CoFe<sub>2</sub>, (010) film, about 8 Å thick ({110} on the underlying cubic axes), with Cu for the outermost Fe by DFT (PBEsol) → density of electronic states g(E) within roughly 0.2 eV on either side of the Fermi level 0.816 states/eV per atom, spin polarisation near the Fermi level -58.02 %, largest on-site spin moment 2.457 μ_B
zinc blende boron phosphide(110) slab (F-43m), 8.0 Å film by WC → ionisation energy 5.52 eV
cesium hexafluoronickelate(IV) (Fm-3m), (110) slab, 9.4 Å film by DFT (PBEsol) → ionisation energy 7.44 eV
NiSiAs (F-43m), (110) surface, 7.9 Å film by r2SCAN meta-GGA → vacuum work function 4.77 eV
Zn<sub>2</sub>Mg<sub>3</sub>O<sub>5</sub> (C2/m) by MACE-MPA-0 (machine-learned potential) → frequency of the lowest Γ-point optical mode (negative values denote imaginary frequencies) 127.9 1/cm
Co (Fm-3m), (001) surface, 13.8 Å film by EAM (force field) → E<sub>surf</sub> 2.47 J/m^2; vs experimental value: Co (Fm-3m): mean surface energy = 1.95 J/m² (solid-vapour, near melting point)
Li<sub>2</sub>NaKSe<sub>2</sub> (P4mm), bromine on the selenium site (Br<sub>Se</sub>) (site 1 of 2), 1 in 8 by PW91 (remark: doubtful) → net spin magnetization integrated over the cell 0.101 μ_B, largest on-site spin moment 0.020 μ_B
CoFeB(110) slab (Fmmm), 3.6 Å film by DFT (PBEsol) → vacuum work function 4.50 eV
Nb<sub>4</sub>C<sub>2</sub>PS(11-20) slab (P-6m2), 5.0 Å film by DFT (PBE) → E<sub>surf</sub> 2.05 J/m^2
Co<sub>5</sub>FeMn<sub>2</sub> (C2/m) by DFT (PBE) (remark: doubtful: it includes the strain energy of another functional's geometry) → ΔH<sub>mix</sub> relative to MnFe<sub>3</sub> (R-3m) and MnCo<sub>3</sub> (R-3m) -11.12 meV per atom
cadmium fluoride, neutral missing cadmium atom (V<sub>Cd</sub>) in a sheet, 36-atom cell by LAK → vacuum work function 9.29 eV
MnFeNi2 (I-4m2) by DFT (PBEsol) (remark: not the ground state) → volume per atom 11.2 Å^3/atom